Simulation summary

When Ga4Al2P3As3 (space group Pm) is calculated with r²SCAN+D3(BJ) (remark: doubtful), the mean electron mass is 0.21 electron masses.
When Be6CdHgTe8 (space group F-43m, no. 216) is calculated with DFT (PBEsol), the mean electron mass is 0.13 electron masses.
We ran r²SCAN+rVV10 on C10H8Cl2F2N2Pt (space group P-1, no. 2) (at 0.5 GPa) and found that its mean electron mass is 2.03 electron masses.
When Ag4SiGeS6 (space group P1, no. 1) (uniaxially strained by +2% along [100], zero transverse strain) is calculated with DFT (PBEsol), the mean electron mass is 0.14 electron masses.